scandium indium nitride Sc4In3N7 in #139, +1% (001) biaxial strain, out-of-plane dimension fixed by PBEsol => theoretical Eg (direct) 0.519 eV